{"formula": "thallium terbium dysprosium selenide (Tl₂TbDySe₄)", "sg": "P2/m", "xc": "r²SCAN+rVV10", "formation energy from the elements [eV/atom]": -1.6}
{"formula": "NaPdIO6", "sg": "P-31c", "xc": "r²SCAN", "formation energy from the elements [eV/atom]": -0.7}
{"formula": "Ca-Ni-Cu compound CaNi₂Cu₃", "sg": "P6/mmm", "xc": "r²SCAN", "formation energy from the elements [eV/atom]": -0.1}
{"formula": "ScRuZn", "sg": "I4mm", "xc": "r²SCAN", "formation energy from the elements [eV/atom]": -0.4}